DFT results

Calculations on tetragonal Ti5RhIr4 in No. 123 with r2SCAN yield a unscreened plasma energy of free electrons of 5.55 eV, a least unscreened plasma energy over polarisations of 4.99 eV, a lowest plasmon of 12.74 eV, a sunlight absorbed by an opaque piece of 43 %, a daylight through a 10 nm film of 15 % and a width of hyperbolic range of 0.00 eV.

Calculations on monoclinic Au8InGa2 in No. 12 with r2SCAN yield a mean interband ε2 from 800 to 2500 nm of 51.

Calculations on orthorhombic La2TaNbN5 in No. 36 with r2SCAN yield an interband ε2 (0.5 eV) of 23, an interband ε2 (0.75 eV) of 19, an interband ε2 (1 eV) of 5.5, an interband ε2 (1.25 eV) of 3.6, an interband ε2 (1.5 eV) of 4.2 and an interband ε2 (2 eV) of 1.8.

Calculations on orthorhombic KYMgTe3 in No. 63 with r2SCAN+rVV10 yield a mean Bader charge (K) of 0.82 e, a mean Bader charge (Y) of 1.88 e, a mean Bader charge (Mg) of 1.59 e and a mean Bader charge (Te) of -1.43 e.

With HSE06, we obtain for orthorhombic Pd3ScO6 in No. 65 a sizes of the largest moments within atomic spheres (Pd) of 0.30 μB.

Calculations on monoclinic CdTi(PO4)2 in No. 12 with HSE06 yield a calculated band gap of 3.90 eV.

With r2SCAN, we obtain for hexagonal SrIn6Sn4 in No. 187 an electrons per atom (filled shells, In 5s) of 1.4, a band centre from the Fermi level (filled shells, In 5s) of -4.71 eV, an electrons per atom (filled shells, In 5p) of 1.7, a band centre from the Fermi level (filled shells, In 5p) of -3.56 eV, an electrons per atom (filled shells, Sn 5s) of 1.5 and a band centre from the Fermi level (filled shells, Sn 5s) of -6.98 eV.

Calculations on orthorhombic Ca5Al2Ge2N8 in No. 60 with r2SCAN yield a bulk over shear modulus of 1.68, a longitudinal sound speed of 7.86 km/s, a transverse sound speed of 4.53 km/s, a mean sound speed of 5.03 km/s, a Debye temperature of 630 K and a minimum lattice thermal conductivity of 1.7 W/(m K).

Calculations on C32H28N10O4S2 in P-1 with r2SCAN+rVV10 shifted to the HSE06 gap yield an onset of direct absorption at 1 per μm of 3.54 eV, a calculated onset above band gap of 0.70 eV, an onset of direct absorption at 10 per μm of 3.93 eV, a direct absorption at 589 nm of 0.00 per μm and an efficiency of an ideal solar cell 0.5 μm thick by direct absorption of 1.7 %.

Calculations on monoclinic MnFeP2 in No. 11 with r2SCAN yield a nearest neighbours (Fe–P) of 2.25 Å and a nearest neighbours (Mn–P) of 2.26 Å.

Calculations on monoclinic Ag3Br2Cl4 in No. 12 with HSE06 yield a sizes of the largest moments within atomic spheres (Ag) of 0.37 μB and a sizes of the largest moments within atomic spheres (Cl) of 0.12 μB.

Calculations on monoclinic Sr2FePtO6 in No. 14 with r2SCAN+U yield an electrons per atom (filled shells, Fe 3d) of 5.7, a band centre from the Fermi level (filled shells, Fe 3d) of -5.99 eV, an electrons per atom (filled shells, Pt 5d) of 7.3, a band centre from the Fermi level (filled shells, Pt 5d) of -4.63 eV, an electrons per atom (filled shells, O 2p) of 5.1 and a band centre from the Fermi level (filled shells, O 2p) of -2.87 eV.